{"compound": "am-SiO₂ with a surface F concentration of 4.1 at./nm²", "system": "surface O atom (bonded to Si, and to Al of the adsorbate; 0.4 Å below the adsorbate-free surface's top heavy atom) beside reacted AlMe3 (split into C2H6Al (on F and O) and CH3 (on Si)), coverage 0.69 × 10¹⁴ cm⁻²", "method": "PBEsol ΔSCF on r2SCAN+rVV10 geometries", "remark": "its lab check passed, but had no case like this; one small patch, and a learned potential made the glass; the surface is metastable, as it has a lower form; other products may be lower", "core-level O 1s binding energy (from the vacuum level of the adsorbate-free surface, calibrated to one measured line) [eV]": 537.64, "core-level O 1s binding-energy shift (relative to the substrate's own line) [eV]": -1.14}
{"compound": "half-monolayer (2×1) phase of O in triply coordinated sites on Mo(110)", "system": "O atom (bonded to 3 Mo of the surface) of reacted N2O (split into N2 (on Mo) and O (on Mo)), coverage 0.89 × 10¹⁴ cm⁻²", "method": "r2SCAN ΔSCF on r2SCAN+rVV10 geometries", "remark": "other products may be lower", "core-level O 1s binding energy (from the Fermi level, calibrated to one measured line) [eV]": 530.05}
{"compound": "hydroxylated w-ZnO(0001) with a bridging OH coverage of 5.6 nm⁻²", "system": "surface O atom (bonded to 2 Zn, and to Zn of the adsorbate; 0.2 Å above the adsorbate-free surface's top heavy atom) beside the adsorbed product of the step O-ZnEt* + H2O → O-Zn(OH)* + C2H6 (earlier: ZnEt2 binds at O-H and loses Et as C2H6), coverage 0.92 × 10¹⁴ cm⁻²", "method": "PBEsol ΔSCF on r2SCAN+rVV10 geometries", "remark": "its lab check passed, but had no case like this; the slab has an unscreened polarization field; the slab's own field lowers the top's lines by roughly 0.2 eV against the substrate's; the product may have lower forms", "core-level O 1s binding energy (from the vacuum level of the adsorbate-free surface, calibrated to one measured line) [eV]": 532.79, "core-level O 1s binding-energy shift (relative to the substrate's own line) [eV]": -0.73}
{"compound": "hydroxylated α-Al₂O₃(0001) termination with 15.3 μ-OH/nm²", "system": "O atom (bonded to C and Ti; accepting 2 H bonds from O; one of 4 alike) of intact adsorbed Ti(OiPr)4, coverage 0.73 × 10¹⁴ cm⁻²", "method": "PBEsol ΔSCF on r2SCAN+rVV10 geometries", "remark": "its lab check passed, but had no case like this", "core-level O 1s binding energy (from the vacuum level of the adsorbate-free surface, calibrated to one measured line) [eV]": 535.72, "core-level O 1s binding-energy shift (relative to the substrate's own line) [eV]": 1.38}
{"compound": "hydroxylated monoclinic HfO₂(1̄11) surface (2.3 terminal OH/nm², 2.3 bridging OH/nm²)", "system": "surface O atom (bonded to 3 Hf; 1.7 Å below the surface's top heavy atom; one of 3 alike)", "method": "r2SCAN ΔSCF on r2SCAN+rVV10 geometries", "remark": "its lab check passed, but had no case like this", "core-level O 1s binding energy (from the vacuum level, calibrated to one measured line) [eV]": 535.11, "core-level O 1s binding-energy shift (relative to the substrate's own line) [eV]": -0.09, "initial-state part of the O 1s shift (relative to the substrate's own line) [eV]": -0.23, "final-state (screening) part of the O 1s shift (relative to the substrate's own line) [eV]": 0.14}
{"compound": "pristine surface of amorphous InGaZnO₄", "system": "surface O atom (bonded to 3 Zn, and to Si of the adsorbate; 1.6 Å below the adsorbate-free surface's top heavy atom) beside intact adsorbed SiCl4, coverage 0.86 × 10¹⁴ cm⁻²", "method": "HSE06 ΔSCF on r2SCAN+rVV10 geometries", "remark": "its lab check passed, but had no case like this; one small patch, and a learned potential made the glass; at best metastable, as a reacted form is lower", "core-level O 1s binding energy (from the vacuum level of the adsorbate-free surface, calibrated to one measured line) [eV]": 537.38, "core-level O 1s binding-energy shift (relative to the substrate's own line) [eV]": 1.33}
{"compound": "(010)-oriented monoclinic HfO₂ between (110)-oriented tungsten electrodes with an additional 5.6 oxygen atoms per square nanometre", "system": "O atom (bonded to 1 Hf at 2.11 Å and 3 W at 2.12 to 2.18 Å; 2.8 Å from the defect's centre; 1.2 Å outside the electrode's outer plane) at a W vacancy (in the electrode's outer plane) in a stack", "method": "r2SCAN ΔSCF", "remark": "atoms' shifts narrowly missed their lab check; one small model of the interface; the oxide's binding energies are probably too high", "core-level O 1s binding energy (from the Fermi level, calibrated to one measured line) [eV]": 531.84}
{"compound": "Ru/a-HfO₂/Ru junction with (0001)-oriented electrodes", "system": "O atom (bonded to 2 Hf at 2.04 to 2.25 Å and 2 Ru at 2.17 to 2.21 Å; 1.7 Å into the amorphous HfO2 from the electrode's outer plane) in a stack", "method": "r2SCAN ΔSCF", "remark": "atoms' shifts narrowly missed their lab check; one small model of the interface; the stack has a lower, rebuilt form; the oxide's binding energies are probably too high", "core-level O 1s binding energy (from the Fermi level, calibrated to one measured line) [eV]": 530.21}
{"compound": "amorphous HfO2 on monolayer WS2", "system": "mean line of the regular O atoms inside the amorphous HfO2 in a stack", "method": "PBEsol ΔSCF on HSE06+D3(BJ) geometries", "remark": "one small model of the interface", "core-level O 1s binding energy (from the valence band maximum of monolayer WS2, calibrated to one measured line) [eV]": 529.35}
{"compound": "AlN(0001) with three NH₂ and one NH₃ per four outermost Al atoms, one on each", "system": "O atom (bonded to Mo; accepting an H bond from N; one of 2 alike) of intact adsorbed MoO2Cl2, coverage 1.00 × 10¹⁴ cm⁻²", "method": "HSE06 ΔSCF on r2SCAN+rVV10 geometries", "remark": "its lab check passed, but had no case like this; the slab has an unscreened polarization field; the slab's own field lowers the top's lines by roughly 0.55 eV against the substrate's; less sure, as electrons probably drifted into a level that the hole pulls down", "core-level O 1s binding energy (from the vacuum level of the adsorbate-free surface, calibrated to one measured line) [eV]": 535.35}
{"compound": "OH-terminated anatase TiO₂(001) (4.7 terminal OH nm⁻²)", "system": "surface O atom (bonded to H and 2 Ti, and to Ti of the adsorbate; 1.2 Å below the adsorbate-free surface's top heavy atom) beside the adsorbed product of the step O-Ti(OiPr)3* + H2O → O-Ti(OH)(OiPr)2* + iPrOH (earlier: Ti(OiPr)4 binds at O-H and loses OiPr as iPrOH), coverage 0.78 × 10¹⁴ cm⁻²", "method": "PBEsol ΔSCF on r2SCAN+rVV10 geometries", "remark": "its lab check passed, but had no case like this; the real surface's full reconstruction is left out; the product may have lower forms", "core-level O 1s binding energy (from the vacuum level of the adsorbate-free surface, calibrated to one measured line) [eV]": 537.10, "core-level O 1s binding-energy shift (relative to the substrate's own line) [eV]": 1.42}
{"compound": "bare TiN(100)", "system": "O atom (in CH3O2S; bonded to S, and to Ti of the surface; one of 2 alike) of reacted MeSO3H (split into CH3O2S (on Ti) and OH (on Ti)), coverage 0.86 per nm²", "method": "r2SCAN ΔSCF on r2SCAN+rVV10 geometries", "remark": "its lab check passed, but had no case like this; other products may be lower", "core-level O 1s binding energy (from the Fermi level, calibrated to one measured line) [eV]": 532.21}
{"compound": "(2×2)-O_hcp/Ru(0001) at θ_O = 0.25", "system": "O atom (bonded to Ru, and to 2 Ru of the surface) of intact adsorbed RuO4, coverage 0.99 × 10¹⁴ cm⁻²", "method": "RPBE ΔSCF on r2SCAN+rVV10 geometries", "remark": "its lab check passed, but had no case like this; partly dissociated, with a bond stretched by over 18%; at best metastable, as a reacted form is lower", "core-level O 1s binding energy (from the Fermi level, calibrated to one measured line) [eV]": 530.02}
{"compound": "Si₀.₅Ge₀.₅(100)-(2×1):H with one H per dimer atom", "system": "O atom (in O2; bonded to O, and to Si of the surface; one of 2 alike) of reacted O2 (inserted into a surface Si-Si bond), coverage 0.82 × 10¹⁴ cm⁻²", "method": "r2SCAN ΔSCF on r2SCAN+rVV10 geometries", "remark": "one random arrangement of the alloy; other products may be lower; less sure, as electrons probably drifted into a level that the hole pulls down", "core-level O 1s binding energy (from the vacuum level of the adsorbate-free surface, calibrated to one measured line) [eV]": 536.31}
{"compound": "bare Co(0001)", "system": "O atom (bonded to Mo, and to 3 Co of the surface) of intact adsorbed MoO2Cl2, coverage 1.19 per nm²", "method": "PBEsol ΔSCF on r2SCAN+rVV10 geometries", "remark": "its lab check passed, but had no case like this; partly dissociated, with a bond stretched by over 18%; at best metastable, as a reacted form is lower", "core-level O 1s binding energy (from the Fermi level, calibrated to one measured line) [eV]": 530.76}
{"compound": "amorphous SiO₂ layer between (001)-oriented TiN electrodes with an additional 1.7 oxygen atoms per square nanometre", "system": "added O atom (bonded to 1 Si at 1.71 Å and 1 Ti at 1.78 Å with an angle of 110°; 2.0 Å into the amorphous SiO2 from the electrode's outer plane) at interstitial O (2.0 Å into the amorphous SiO2 from the electrode's outer plane) in a stack", "method": "LAK ΔSCF on r2SCAN geometries", "remark": "atoms' shifts narrowly missed their lab check; one small model of the interface; the oxide's binding energies are probably too high", "core-level O 1s binding energy (from the Fermi level, calibrated to one measured line) [eV]": 529.93}
{"compound": "adsorbate-free W(110)", "system": "O atom (in C4H10AlO; bonded to C and Al, and to W of the surface) of reacted AlMe2(OiPr) (split into C4H10AlO (on W) and CH3 (on W)), coverage 0.88 × 10¹⁴ cm⁻²", "method": "PBEsol ΔSCF on r2SCAN+rVV10 geometries", "remark": "its lab check passed, but had no case like this; other products may be lower", "core-level O 1s binding energy (from the Fermi level, calibrated to one measured line) [eV]": 531.76}
{"compound": "clean RuAl(110)", "system": "O atom (in C3H9OSi; bonded to Si, and to 2 Al and Ru of the surface) of reacted SiMe3(OMe) (split into C3H9OSi (on Al and Ru) and CH3 (on Al and Ru)), coverage 1.00 × 10¹⁴ cm⁻²", "method": "RPBE ΔSCF on r2SCAN+rVV10 geometries", "remark": "its lab check passed, but had no case like this; other products may be lower", "core-level O 1s binding energy (from the Fermi level, calibrated to one measured line) [eV]": 531.30}
{"compound": "OH/H-terminated Si(100)-(2×1) (one of each per dimer, all OH on the same side of the dimer row)", "system": "O atom (in a molecule with no bond to the surface; bonded to C; accepting an H bond from O) of intact adsorbed HCOOH, coverage 0.85 × 10¹⁴ cm⁻²", "method": "HSE06 ΔSCF on r2SCAN+rVV10 geometries", "remark": "at best metastable, as a reacted form is lower; less sure, as electrons probably drifted into a level that the hole pulls down", "core-level O 1s binding energy (from the vacuum level of the adsorbate-free surface, calibrated to one measured line) [eV]": 536.94}
{"compound": "clean MgO(100)", "system": "O atom (bonded to C; O-C 1.15 Å) of intact adsorbed W(CO)6, coverage 0.71 × 10¹⁴ cm⁻²", "method": "HSE06 ΔSCF on r2SCAN+rVV10 geometries", "remark": "its lab check passed, but had no case like this", "core-level O 1s binding energy (from the vacuum level of the adsorbate-free surface, calibrated to one measured line) [eV]": 537.17, "core-level O 1s binding-energy shift (relative to the substrate's own line) [eV]": 3.48}
{"compound": "amorphous HfO₂ layer between (001)-oriented TaN electrodes with an additional 4.8 oxygen atoms per square nanometre", "system": "O atom (bonded to 3 Hf at 2.00 to 2.13 Å; 2.4 Å from the defect's centre; 4.1 Å into the amorphous HfO2 from the electrode's outer plane) at interstitial O (2.2 Å into the amorphous HfO2 from the electrode's outer plane) in a stack", "method": "LAK ΔSCF on r2SCAN geometries", "remark": "atoms' shifts narrowly missed their lab check; one small model of the interface; the stack has a lower, rebuilt form; the oxide's binding energies are probably too high", "core-level O 1s binding energy (from the Fermi level, calibrated to one measured line) [eV]": 531.18}
{"compound": "Ir(111), with a quarter layer of O in fcc hollows (2×2)", "system": "O atom (in C3H5O; bonded to C, and to Ir of the surface) of reacted EtCOOH (split into C3H5O (on Ir and O) and OH (on Ir)), coverage 0.98 per nm²", "method": "r2SCAN ΔSCF on r2SCAN+rVV10 geometries", "remark": "its lab check passed, but had no case like this; other products may be lower", "core-level O 1s binding energy (from the Fermi level, calibrated to one measured line) [eV]": 531.10}
{"compound": "bare, distorted (100) surface of cubic TaN", "system": "O atom (in OH; bonded to H, and to Ta of the surface) of reacted H2O (split into OH (on Ta) and H (on N)), coverage 0.65 × 10¹⁴ cm⁻²", "method": "RPBE ΔSCF on r2SCAN+rVV10 geometries", "remark": "its lab check passed, but had no case like this; the thin slab distorts; the surface is metastable, as it has a lower form; the slab is probably too thin, so it may be 0.4 eV off; other products may be lower", "core-level O 1s binding energy (from the Fermi level, calibrated to one measured line) [eV]": 531.47}